Computed values

cubic InAs (No. 216), Te substitutional on As, charge +1, defect conc. 1E20 cm-3, w/o free-carrier scattering by HSE06 (partly with r2SCAN force constants) + T-matrix and Boltzmann transport (remark: the same calculation in r2SCAN missed its lab check on dopants that give free carriers) -> mean inverse phonon lifetime at 0.5 THz from the defect mass difference alone 0.012 ns⁻¹, mean inverse phonon lifetime at 1 THz from the defect mass difference alone 0.35 ns⁻¹, mean inverse phonon lifetime at 1.5 THz from the defect mass difference alone 5.5 ns⁻¹, mean inverse phonon lifetime at 2 THz from the defect mass difference alone 3.1 ns⁻¹
4H-SiC, S substitutional on C, polytype 4H, site C_h, charge state 0, N$_{def}$ = 1E20 cm^-3 by PBEsol (partly with r2SCAN force constants) + T-matrix and Boltzmann transport (remark: the same calculation in r2SCAN missed its lab check; from a small supercell, whose images affect the defect strongly) -> mean inverse phonon lifetime at 2 THz from the defect mass difference alone 0.043 ns⁻¹, mean inverse phonon lifetime at 3 THz from the defect mass difference alone 0.24 ns⁻¹, mean inverse phonon lifetime at 4 THz from the defect mass difference alone 0.85 ns⁻¹, mean inverse phonon lifetime at 6 THz from the defect mass difference alone 7.0 ns⁻¹, mean inverse phonon lifetime at 8 THz from the defect mass difference alone 35 ns⁻¹, mean inverse phonon lifetime at 12 THz from the defect mass difference alone 17 ns⁻¹
cubic BAs, Zr substitutional on B, 1E20 defects/cm3 of charge +1, Zr relaxes away from the ideal site, phonon scattering by carriers not included by r2SCAN + T-matrix and Boltzmann transport (remark: this method missed its lab check on dopants that give free carriers) -> mean inverse phonon lifetime at 1.5 THz from the defect mass difference alone 0.31 ns⁻¹, mean inverse phonon lifetime at 2 THz from the defect mass difference alone 1.2 ns⁻¹, mean inverse phonon lifetime at 3 THz from the defect mass difference alone 13 ns⁻¹, mean inverse phonon lifetime at 4 THz from the defect mass difference alone 84 ns⁻¹, mean inverse phonon lifetime at 6 THz from the defect mass difference alone 30 ns⁻¹, mean inverse phonon lifetime at 8 THz from the defect mass difference alone 30 ns⁻¹
wurtzite ZnO (No. 186), Nb substitutional on Zn, charge +3, defect conc. 1E20 cm-3, w/o free-carrier scattering by r2SCAN + T-matrix and Boltzmann transport (remark: this method missed its lab check on dopants that give free carriers; the change in the bonds probably reaches beyond the atoms calculated) -> mean inverse phonon lifetime at 1.5 THz from the defect mass difference alone 0.21 ns⁻¹, mean inverse phonon lifetime at 2 THz from the defect mass difference alone 0.93 ns⁻¹, mean inverse phonon lifetime at 3 THz from the defect mass difference alone 9.5 ns⁻¹, mean inverse phonon lifetime at 4 THz from the defect mass difference alone 8.0 ns⁻¹
diamond cubic Si, substitutional Sc dopant, charge -1, defect conc. 1E20 cm-3, w/o free-carrier scattering by r2SCAN + T-matrix and Boltzmann transport (remark: this method missed its lab check on dopants that give free carriers; its structure depends on the supercell's size) -> mean inverse phonon lifetime at 1 THz from the defect mass difference alone 0.0098 ns⁻¹, mean inverse phonon lifetime at 1.5 THz from the defect mass difference alone 0.055 ns⁻¹, mean inverse phonon lifetime at 2 THz from the defect mass difference alone 0.21 ns⁻¹, mean inverse phonon lifetime at 3 THz from the defect mass difference alone 2.2 ns⁻¹, mean inverse phonon lifetime at 4 THz from the defect mass difference alone 15 ns⁻¹, mean inverse phonon lifetime at 6 THz from the defect mass difference alone 12 ns⁻¹
zinc-blende InP, O substitutional on P, charge -1, defect conc. 1E20 cm-3, w/o free-carrier scattering by HSE06 (partly with r2SCAN force constants) + T-matrix and Boltzmann transport (remark: the same calculation in r2SCAN missed its lab check on dopants that give free carriers; from a small supercell, whose images affect the defect strongly) -> mean inverse phonon lifetime at 0.5 THz from the defect mass difference alone 0.00076 ns⁻¹, mean inverse phonon lifetime at 1 THz from the defect mass difference alone 0.014 ns⁻¹, mean inverse phonon lifetime at 1.5 THz from the defect mass difference alone 0.11 ns⁻¹, mean inverse phonon lifetime at 2 THz from the defect mass difference alone 0.60 ns⁻¹, mean inverse phonon lifetime at 3 THz from the defect mass difference alone 0.54 ns⁻¹
cassiterite (SnO$_{2}$), Li substitutional on Sn, charge -3, defect conc. 1E20 cm-3, w/o free-carrier scattering by r2SCAN + T-matrix and Boltzmann transport (remark: this method missed its lab check on dopants that give free carriers) -> mean inverse phonon lifetime at 1.5 THz from the defect mass difference alone 0.61 ns⁻¹, mean inverse phonon lifetime at 2 THz from the defect mass difference alone 1.9 ns⁻¹, mean inverse phonon lifetime at 3 THz from the defect mass difference alone 9.5 ns⁻¹, mean inverse phonon lifetime at 4 THz from the defect mass difference alone 30 ns⁻¹, mean inverse phonon lifetime at 6 THz from the defect mass difference alone 64 ns⁻¹, mean inverse phonon lifetime at 8 THz from the defect mass difference alone 38 ns⁻¹
sapphire (Al$_{2}$O$_{3}$), Ce substitutional on Al, charge +1, defect conc. 1E20 cm-3, w/o free-carrier scattering by PBEsol (partly with r2SCAN force constants) + T-matrix and Boltzmann transport (remark: the same calculation in r2SCAN missed its lab check on dopants that give free carriers) -> mean inverse phonon lifetime at 2 THz from the defect mass difference alone 2.2 ns⁻¹, mean inverse phonon lifetime at 3 THz from the defect mass difference alone 24 ns⁻¹, mean inverse phonon lifetime at 4 THz from the defect mass difference alone 290 ns⁻¹, mean inverse phonon lifetime at 6 THz from the defect mass difference alone 99 ns⁻¹, mean inverse phonon lifetime at 8 THz from the defect mass difference alone 70 ns⁻¹, mean inverse phonon lifetime at 12 THz from the defect mass difference alone 39 ns⁻¹
α-Ga2O3 (R-3c), Ta on Ga's site, charge +2, no free-carrier scattering, 1e20 defects/cm³ by r2SCAN + T-matrix and Boltzmann transport (remark: this method missed its lab check on dopants that give free carriers) -> mean inverse phonon lifetime at 1.5 THz from the defect mass difference alone 0.87 ns⁻¹, mean inverse phonon lifetime at 2 THz from the defect mass difference alone 4.2 ns⁻¹, mean inverse phonon lifetime at 3 THz from the defect mass difference alone 90 ns⁻¹, mean inverse phonon lifetime at 4 THz from the defect mass difference alone 64 ns⁻¹, mean inverse phonon lifetime at 6 THz from the defect mass difference alone 43 ns⁻¹, mean inverse phonon lifetime at 8 THz from the defect mass difference alone 40 ns⁻¹
3C-GaP, Ti substitutional on Ga, charge +1, defect conc. 1E20 cm-3, w/o free-carrier scattering by HSE06 (partly with r2SCAN force constants) + T-matrix and Boltzmann transport (remark: the same calculation in r2SCAN missed its lab check on dopants that give free carriers; from a small supercell, whose images affect the defect strongly) -> mean inverse phonon lifetime at 0.5 THz from the defect mass difference alone 0.00086 ns⁻¹, mean inverse phonon lifetime at 1 THz from the defect mass difference alone 0.015 ns⁻¹, mean inverse phonon lifetime at 1.5 THz from the defect mass difference alone 0.090 ns⁻¹, mean inverse phonon lifetime at 2 THz from the defect mass difference alone 0.37 ns⁻¹, mean inverse phonon lifetime at 3 THz from the defect mass difference alone 5.0 ns⁻¹
zinc-blende GaAs, Co substitutional on Ga, defect conc. 1E20/cm3, q = -1, 3 unpaired e⁻, excl. free-carrier scattering by PBEsol (partly with r2SCAN force constants) + T-matrix and Boltzmann transport (remark: the same calculation in r2SCAN missed its lab check on dopants that give free carriers; leaves out scattering by the defect's spin or reorientation; the change in the bonds probably reaches beyond the atoms calculated) -> mean inverse phonon lifetime at 0.5 THz from the defect mass difference alone 0.00033 ns⁻¹, mean inverse phonon lifetime at 1 THz from the defect mass difference alone 0.0067 ns⁻¹, mean inverse phonon lifetime at 1.5 THz from the defect mass difference alone 0.062 ns⁻¹, mean inverse phonon lifetime at 2 THz from the defect mass difference alone 0.51 ns⁻¹, mean inverse phonon lifetime at 3 THz from the defect mass difference alone 1.4 ns⁻¹, mean inverse phonon lifetime at 4 THz from the defect mass difference alone 0.21 ns⁻¹
ZnInGaO4 (R3m), Al on Zn's site, ordered model, charge +1, no free-carrier scattering, 1e20 defects/cm³ by HSE06 (partly with r2SCAN force constants) + T-matrix and Boltzmann transport (remark: the same calculation in r2SCAN missed its lab check on dopants that give free carriers; the real, disordered material conducts heat much less well) -> mean inverse phonon lifetime at 0.5 THz from the defect mass difference alone 0.0016 ns⁻¹, mean inverse phonon lifetime at 1 THz from the defect mass difference alone 0.026 ns⁻¹, mean inverse phonon lifetime at 1.5 THz from the defect mass difference alone 0.13 ns⁻¹, mean inverse phonon lifetime at 2 THz from the defect mass difference alone 0.47 ns⁻¹, mean inverse phonon lifetime at 3 THz from the defect mass difference alone 5.3 ns⁻¹, mean inverse phonon lifetime at 4 THz from the defect mass difference alone 17 ns⁻¹
AlSb (No. 216), Zn substitutional on Al, charge -1, defect conc. 1E20 cm-3, w/o free-carrier scattering by PBEsol (partly with r2SCAN force constants) + T-matrix and Boltzmann transport (remark: the same calculation in r2SCAN missed its lab check on dopants that give free carriers) -> mean inverse phonon lifetime at 0.5 THz from the defect mass difference alone 0.0087 ns⁻¹, mean inverse phonon lifetime at 1 THz from the defect mass difference alone 0.23 ns⁻¹, mean inverse phonon lifetime at 1.5 THz from the defect mass difference alone 4.3 ns⁻¹, mean inverse phonon lifetime at 2 THz from the defect mass difference alone 7.2 ns⁻¹, mean inverse phonon lifetime at 3 THz from the defect mass difference alone 1.8 ns⁻¹
zinc-blende Ge$_{0.5}$Si$_{0.5}$, Hf substitutional on Si, ordered cell, neutral defect density 1e20 cm⁻³ by PBEsol (partly with r2SCAN force constants) + T-matrix and Boltzmann transport (remark: the same calculation in r2SCAN missed its lab check; from a small supercell, whose images affect the defect strongly; the real, disordered material conducts heat much less well) -> mean inverse phonon lifetime at 0.5 THz from the defect mass difference alone 0.056 ns⁻¹, mean inverse phonon lifetime at 1 THz from the defect mass difference alone 1.3 ns⁻¹, mean inverse phonon lifetime at 1.5 THz from the defect mass difference alone 17 ns⁻¹, mean inverse phonon lifetime at 2 THz from the defect mass difference alone 170 ns⁻¹, mean inverse phonon lifetime at 3 THz from the defect mass difference alone 32 ns⁻¹, mean inverse phonon lifetime at 4 THz from the defect mass difference alone 33 ns⁻¹
wurtzite InN (P63mc), Ga on In's site, neutral, 1e20 defects/cm³ by HSE06 (partly with r2SCAN force constants) + T-matrix and Boltzmann transport (remark: the same calculation in r2SCAN missed its lab check) -> mean inverse phonon lifetime at 0.5 THz from the defect mass difference alone 0.0027 ns⁻¹, mean inverse phonon lifetime at 1 THz from the defect mass difference alone 0.043 ns⁻¹, mean inverse phonon lifetime at 1.5 THz from the defect mass difference alone 0.22 ns⁻¹, mean inverse phonon lifetime at 2 THz from the defect mass difference alone 0.73 ns⁻¹, mean inverse phonon lifetime at 3 THz from the defect mass difference alone 8.1 ns⁻¹, mean inverse phonon lifetime at 4 THz from the defect mass difference alone 20 ns⁻¹
wurtzite GaN (P63mc), As on N's site, neutral, 1e20 defects/cm³ by r2SCAN + T-matrix and Boltzmann transport (remark: this method missed its lab check) -> mean inverse phonon lifetime at 1 THz from the defect mass difference alone 0.035 ns⁻¹, mean inverse phonon lifetime at 1.5 THz from the defect mass difference alone 0.19 ns⁻¹, mean inverse phonon lifetime at 2 THz from the defect mass difference alone 0.66 ns⁻¹, mean inverse phonon lifetime at 3 THz from the defect mass difference alone 4.7 ns⁻¹, mean inverse phonon lifetime at 4 THz from the defect mass difference alone 25 ns⁻¹, mean inverse phonon lifetime at 6 THz from the defect mass difference alone 12 ns⁻¹